* low-density amorphous InGaZnO4 (4.75 g/cm³), Zn atom (bonded to 4 O; 2.85 Å from the defect) at an O vacancy (charge +2; the missing O was bonded to 2 In and 1 Ga; nearest metals In at 2.2 Å, Ga at 2.3 Å, Zn at 2.8 Å and In at 3.3 Å): HSE06 on r²SCAN geometries (remark: such values missed their lab check; a learned potential made the glass; includes a lasting rearrangement of the glass) quadrupole coupling C_Q of ⁶⁷Zn 31.1 MHz